DFT results

Crystal; Space group; System; Theory; Remark; Result
Ni3Cu; Imm2; (100) surface, 7.4 Å film; EAM (force field); -; surface energy σ 3.13 J m⁻²
Sc4GeS3; -; (100) film, about 8 Å thick, with Y for the outermost Sc; DFT-r2SCAN; doubtful; vacuum work function 3.06 eV
Ga₂TeS; -; neutral Ga vacancy (next to 1 Ga, 2 S and 1 Te) in a sheet, 32-atom cell; DFT (LDA); doubtful: the moment doesn't fit the electron count, so bands are partly filled on this k-mesh; "total spin moment ms of the cell 0.504 μ_B; largest local spin magnetic moment μ_spin 0.066 μ_B"
monoclinic In₅AsSb₄; C2/m; neutral In-on-Sb antisite defect (site 1 of 2), 30-atom cell; HISS; -; electronic density of states near the Fermi level (within about 0.4 eV) 0.416 states/eV per atom
hexagonal RbNiBr₃ (rubidium nickel tribromide); P6₃/mmc; (101̄0) face, 12.5 Å film; DFT-PBEsol; not the ground state; magnetization M 0.40 Bohr magnetons per atom
cubic In₂MnZnF₆; Fm3̄m; Sb atom occupying a Mn lattice site, 1 in 4; mBEEF; doubtful: the moment doesn't fit the electron count, so bands are partly filled on this k-mesh; "total spin moment ms of the cell 14.45 μ_B; largest local spin magnetic moment μ_spin 4.633 μ_B"
monoclinic TiSn₃S₆Se₂; C2; neutral S-on-Sn antisite defect (next to 4 S and 2 Se), 24-atom cell, from the pure elements; DFT-PBEsol; -; defect formation enthalpy ΔHf 2.01 eV
tetragonal V₈Pt; I4/mmm; -; DFT-PBEsol; -; "electronic density of states near the Fermi level (within about 0.2 eV) 0.996 states/eV per atom; GH 70.66 GPa; Young's modulus (Voigt–Reuss–Hill average) 191.1 GPa; elastic stiffness constant C11 342.7 GPa; elastic stiffness constant C12 152.1 GPa; elastic stiffness constant C13 164.0 GPa"